Calculated properties

monoclinic hafnia (P2<sub>1</sub>/c, no. 14), molybdenum interstitial, charge +2, spin 1, about Ci symmetry, nucleus: Hf with 7 O at 2.05 to 2.30 Å and 1 Mo at 2.56 Å, 2.56 Å from the atom with the most spin, mean of 2 alike; DD-PBE0 on HSE06 geometries (remark: the ground state is unsure); integrated spin magnetization in the atom's Voronoi volume: -0.014 electrons
diamond cubic silicon (Fd-3m, no. 227), pair made of the iron interstitial and an indium substitutional, charge 0, spin 3/2, about C2v symmetry, nucleus: Fe with 9 Si at 2.42 to 2.81 Å and 1 In at 2.74 Å, part of the defect and with the most spin; HSE; integrated spin magnetization in the atom's Voronoi volume: 2.749 electrons; net s-electron spin within the atom's projector augmented-wave sphere: 0.017 electrons; p-projected spin magnetization within the atom's PAW sphere: 0.015 electrons; d contribution to the site's PAW-sphere spin magnetisation: 2.685 electrons
4H-SiC (P63mc), Al on Si's site next to a vacancy of C, 4H polytype, charge 0, spin 1/2, on the hexagonal site of C and the quasi-cubic site of Si, about Cs symmetry, nucleus: Si with 3 C at 1.87 to 1.88 Å, with the most spin; HSE; integrated spin magnetization in the atom's Voronoi volume: 0.388 electrons; net s-electron spin within the atom's projector augmented-wave sphere: 0.040 electrons; p-projected spin magnetization within the atom's PAW sphere: 0.147 electrons; d contribution to the site's PAW-sphere spin magnetisation: 0.002 electrons
cubic diamond (carbon), pair made of a vacancy and an arsenic substitutional, charge +1, spin 1, about D3d symmetry, nucleus: C with 4 C at 1.51 to 1.56 Å, 1.51 Å from the atom with the most spin, mean of 12 alike; r2SCAN on HSE06 geometries; integrated spin magnetization in the atom's Voronoi volume: 0.010 electrons
beta-silicon nitride, pair made of the oxygen interstitial and the oxygen interstitial, charge -1, spin 1/2, about C1 symmetry, nucleus: Si with 4 N at 1.72 to 1.75 Å, 2.65 Å from the atom with the most spin; r2SCAN on HSE06 geometries; integrated spin magnetization in the atom's Voronoi volume: 0.018 electrons
α-quartz silica (P3<sub>2</sub>21, no. 154), silver interstitial, charge 0, spin 1/2, about C2 symmetry, nucleus: Ag with 4 O at 2.36 to 2.58 Å and 1 Si at 2.46 Å, part of the defect and with the most spin; HSE (remark: this charge is never the stable one); integrated spin magnetization in the atom's Voronoi volume: 0.350 electrons; net s-electron spin within the atom's projector augmented-wave sphere: 0.115 electrons; p-projected spin magnetization within the atom's PAW sphere: 0.012 electrons; d contribution to the site's PAW-sphere spin magnetisation: -0.041 electrons; atomic f spin population ρ<sub>f</sub> (PAW sphere): 0.001 electrons
IGZO (InGaZnO<sub>4</sub>) (P2/m, no. 10), pair made of an indium vacancy defect and a tungsten substitutional on indium, Ga and Zn ordered in rows, charge +1, spin 1/2, on the In site with 6 O at a mean 2.19 Å and the In site with 6 O at a mean 2.19 Å, about C1 symmetry, nucleus: W with 6 O at 1.80 to 2.17 Å, part of the defect, 5.23 Å from the atom with the most spin; r2SCAN on HSE06 geometries; integrated spin magnetization in the atom's Voronoi volume: 0.000 electrons
hafnon (hafnium silicate), pair made of an oxygen vacancy defect and an oxygen vacancy defect, charge +1, spin 1/2, about C2v symmetry, nucleus: Si with 4 O at 1.62 to 1.65 Å, 5.43 Å from the atom with the most spin, mean of 2 alike; r2SCAN on HSE06 geometries; integrated spin magnetization in the atom's Voronoi volume: 0.003 electrons
Si2N2O (Cmc21), N on O's site next to interstitial H, charge -1, spin 1/2, about Cs symmetry, nucleus: Si with 1 O at 1.63 Å and 3 N at 1.71 to 1.73 Å, 3.02 Å from the atom with the most spin, mean of 2 alike; DD-PBE0 on HSE06 geometries (remark: this charge is never the stable one); integrated spin magnetization in the atom's Voronoi volume: 0.015 electrons
B4 zinc oxide, pair made of a zinc vacancy defect and a copper substitutional on zinc, charge -2, spin 1/2, about Cs symmetry, nucleus: Cu with 4 O at 1.82 to 2.08 Å, part of the defect and with the most spin; HSE; integrated spin magnetization in the atom's Voronoi volume: 0.762 electrons; net s-electron spin within the atom's projector augmented-wave sphere: 0.018 electrons; p-projected spin magnetization within the atom's PAW sphere: 0.005 electrons; d contribution to the site's PAW-sphere spin magnetisation: 0.729 electrons
rutile SnO2 (P42/mnm), vacancy of O, charge +1, spin 1/2, about C2v symmetry, nucleus: Sn with 6 O at 2.05 to 2.09 Å, 3.7 Å from the atom with the most spin, mean of 4 alike; HSE; integrated spin magnetization in the atom's Voronoi volume: 0.004 electrons; net s-electron spin within the atom's projector augmented-wave sphere: 0.005 electrons; p-projected spin magnetization within the atom's PAW sphere: 0.001 electrons; d contribution to the site's PAW-sphere spin magnetisation: 0.001 electrons
w-aluminum nitride, silicon substitutional on nitrogen, charge +1, spin 1, about Cs symmetry, nucleus: Al with 4 N at 1.86 to 1.93 Å, 4.7 Å from the atom with the most spin, mean of 2 alike; HSE; integrated spin magnetization in the atom's Voronoi volume: 0.008 electrons; net s-electron spin within the atom's projector augmented-wave sphere: 0.001 electrons; p-projected spin magnetization within the atom's PAW sphere: 0.004 electrons; d contribution to the site's PAW-sphere spin magnetisation: 0.002 electrons
ordered Hf<sub>0.5</sub>Zr<sub>0.5</sub>O<sub>2</sub> (Pc, no. 7), aluminum substitutional on hafnium, polar orthorhombic phase, Hf and Zr in alternate (001) planes, charge 0, spin 1/2, about C1 symmetry, nucleus: Hf with 7 O at 2.04 to 2.27 Å, 3.73 Å from the atom with the most spin; r2SCAN on HSE06 geometries (remark: a lower, rearranged state exists); integrated spin magnetization in the atom's Voronoi volume: -0.001 electrons
α-aluminum oxide (R-3c, no. 167), lanthanum substitutional on aluminum, charge +1, spin 1/2, about C1 symmetry, nucleus: La with 10 O at 2.14 to 3.05 Å, part of the defect, 4.12 Å from the atom with the most spin; DD-PBE0 on HSE06 geometries; integrated spin magnetization in the atom's Voronoi volume: 0.028 electrons
zinc-blende SiGe (F-43m), vacancy of Si, an ordered alloy, charge -2, spin 1, about C3v symmetry, nucleus: Si with 4 Ge at 2.40 to 2.41 Å, 2.41 Å from the atom with the most spin, mean of 3 alike; PBEsol on HSE06 geometries (remark: the ground state is unsure); integrated spin magnetization in the atom's Voronoi volume: 0.030 electrons
bixbyite indium(III) oxide, cobalt substitutional on indium, charge 0, spin 2, on the In site with 6 O at a mean 2.18 Å, about S6 symmetry, nucleus: In with 6 O at 2.13 to 2.24 Å, 3.81 Å from the atom with the most spin, mean of 6 alike; DD-PBE0 on HSE06 geometries; integrated spin magnetization in the atom's Voronoi volume: 0.002 electrons
hexagonal lanthana, pair made of a native oxygen interstitial and the hydrogen interstitial, charge 0, spin 1/2, about Cs symmetry, nucleus: La with 8 O at 2.34 to 3.02 Å, 2.39 Å from the atom with the most spin; PBEsol on HSE06 geometries (remark: this charge is never the stable one); integrated spin magnetization in the atom's Voronoi volume: -0.007 electrons